Computed values

1. NaGeSe₂ (P2/m): r2SCAN+rVV10 nearest neighbours (Ge–Se) 2.29 Å, nearest neighbours (Na–Se) 2.92 Å
2. Hf3IrAu2Al3 (P-62m): r2SCAN nearest neighbours (Au–Al) 2.60 Å, nearest neighbours (Ir–Al) 2.61 Å, nearest neighbours (Hf–Ir) 2.75 Å
3. Al₅Rh₄Co (P4/mmm): r2SCAN nearest neighbours (Co–Al) 2.49 Å, nearest neighbours (Rh–Al) 2.56 Å
4. Pd₃Ca₂O₈ (C2/m): r2SCAN nearest neighbours (Pd–O) 1.97 Å, nearest neighbours (Ca–O) 2.27 Å
5. Ga₂Pd₂Ir (Cmmm): r2SCAN nearest neighbours (Pd–Ga) 2.55 Å, nearest neighbours (Ir–Ga) 2.63 Å
6. AlIn₂Mg₃ (Cmmm): r2SCAN nearest neighbours (Mg–In) 3.05 Å, nearest neighbours (Mg–Al) 3.08 Å
7. ScZr4Ni5Sn5 (R3m): r2SCAN nearest neighbours (Ni–Sn) 2.63 Å, nearest neighbours (Zr–Ni) 2.63 Å, nearest neighbours (Sc–Ni) 2.66 Å
8. K3Er3SnS8 (R-3m): r2SCAN+rVV10 nearest neighbours (Sn–S) 2.61 Å, nearest neighbours (Er–S) 2.70 Å, nearest neighbours (K–S) 3.15 Å
9. RbHI (C2/m): r2SCAN+rVV10 nearest neighbours (H–H) 0.75 Å, nearest neighbours (Rb–H) 3.05 Å, nearest neighbours (H–I) 3.09 Å
10. YFr₃S₃ (C2/m): r2SCAN+rVV10 nearest neighbours (Y–S) 2.55 Å, nearest neighbours (Fr–S) 3.42 Å
11. ScCu₃Se₃ (R3̄): r2SCAN nearest neighbours (Cu–Se) 2.40 Å, nearest neighbours (Sc–Se) 2.73 Å
12. In₃RuSc₃Ge₂ (P6̄2m): r2SCAN nearest neighbours (In–Ge) 2.71 Å, nearest neighbours (Ru–In) 2.72 Å, nearest neighbours (Sc–Ru) 2.85 Å
13. ZnFe₂Mn (P4/mmm): r2SCAN nearest neighbours (Fe–Fe) 2.55 Å, nearest neighbours (Mn–Mn) 2.55 Å, nearest neighbours (Zn–Zn) 2.55 Å
14. MoTi₈Sb₂ (Immm): r2SCAN nearest neighbours (Ti–Mo) 2.47 Å, nearest neighbours (Ti–Ti) 2.78 Å, nearest neighbours (Ti–Sb) 2.85 Å
15. Cs3TeO4F (P-43m): r2SCAN+rVV10 nearest neighbours (Te–O) 1.82 Å, nearest neighbours (Cs–O) 3.03 Å, nearest neighbours (Cs–F) 3.06 Å
16. In₂Ti₅C₃ (R3̄m): r2SCAN nearest neighbours (Ti–C) 2.08 Å, nearest neighbours (Ti–In) 3.02 Å
17. LiI (P6₃/mmc): r2SCAN+rVV10 nearest neighbours (Li–I) 2.98 Å
18. Pu₂LaRb₃S₆ (C2/m): r2SCAN+rVV10 nearest neighbours (Pu–S) 2.82 Å, nearest neighbours (La–S) 2.90 Å, nearest neighbours (Rb–S) 3.31 Å
19. ZnCdPbO₄ (Imma): r2SCAN nearest neighbours (Zn–O) 1.99 Å, nearest neighbours (Pb–O) 2.14 Å, nearest neighbours (Cd–O) 2.28 Å
20. MoUB₄ (Pbam): r2SCAN nearest neighbours (B–B) 1.74 Å, nearest neighbours (Mo–B) 2.34 Å, nearest neighbours (U–B) 2.68 Å
21. ZnAu₂Y₄ (R3̄m): r2SCAN nearest neighbours (Y–Au) 3.03 Å, nearest neighbours (Y–Zn) 3.08 Å
22. Ga₂InAu₆ (C2/c): r2SCAN nearest neighbours (Au–Ga) 2.58 Å, nearest neighbours (Au–In) 2.79 Å
23. C10H6CdN12 (I41/amd): r2SCAN+rVV10 nearest neighbours (C–H) 1.08 Å, nearest neighbours (N–N) 1.31 Å, nearest neighbours (C–N) 1.33 Å, nearest neighbours (Cd–N) 2.30 Å
24. CuPt₂Ba (R3̄m): r2SCAN nearest neighbours (Pt–Cu) 2.60 Å, nearest neighbours (Ba–Pt) 3.00 Å